Simulation summary

| crystal | space group | system | functional | remark | result |
|---|---|---|---|---|---|
| diamond cubic elemental silicon | - | complex formed by substitutional As and an interstitial C atom (As_Si–C_i), charge -1, atom: Si with 1 C at 1.82 Å, 3 Si at 2.31 to 2.44 Å and 1 As at 2.74 Å, 1.8 Å from the defect | PBEsol ΔSCF on r²SCAN geometries | such values missed their lab check; one k-point can split like atoms by about 0.3 eV; the frozen core may make Si's shifts 10 to 20% too large | binding-energy shift of the Si 2p photoemission peak from its position in the defect-free material -0.31 eV |
| MgO (magnesium monoxide) | Fm-3m | interstitial H atom (H_i), charge 0, spin 1/2, about Td symmetry, nucleus: O with 1 H at 1.93 Å and 6 Mg at 2.06 to 2.19 Å, 1.93 Å from the atom with the most spin, mean of 4 alike | r²SCAN on HSE06 geometries | this charge is never the stable one | eQV_zz/h at the ¹⁷O nucleus -0.40 MHz; Voronoi atomic spin population ρ 0.114 electrons |